Calculated properties

amorphous InGaZnO4 cooled from the melt at 270 K/ps, O atom (neighbours Ga at 2.04 Å (which has 5 O), In at 2.08 Å (5 O), Zn at 2.17 Å (5 O), In at 2.21 Å (5 O); 3.84 Å from the defect) at an O vacancy holding one H (charge +1; as H on metal; the missing O was bonded to 2 In and 1 Ga; nearest metals Ga at 1.9 Å, In at 2.3 Å, In at 2.6 Å, Zn at 2.8 Å and In at 3.1 Å) by HSE06 ΔSCF on r²SCAN geometries (remark: not checked against measurements; a learned potential made the glass; without the cell's charged background, about 0.2 eV higher per unit of positive charge) → O 1s core-level binding energy shift relative to the O average in the defect-free film -0.02 eV